Computed values

HSE06-D3(BJ)//r²SCAN+rVV10 predicts that the etch step (*Si)2(*SiCl)SiCl + Br2(g) → (*Si)2SiBrCl + *SiBrCl (Br2 breaking the Si-Si dimer bond) on Cl-Si(100) surface (2×1, 1 Cl on each dimer atom) (1.18 nm² supercell) (remark: r2SCAN+rVV10 missed its lab check on barriers; a ligand bridges two atoms, which the equation doesn't show; a lower path may exist) has a reverse barrier of 1.15 eV.